| Formula | Symmetry | System | expt. | Functional | Calculated E_gap [eV] |
|---|---|---|---|---|---|
| ordered Mg0.5Cd0.25Zn0.25O | P3m1 | - | - | PBE0@PBE | 3.2 |
| AlAs (aluminum arsenide) | - | (110) surface plane, 12.2 Å film | bulk AlAs (cubic, F-43m): band gap 2.16 eV (indirect) | r2SCAN meta-GGA | 1.4 |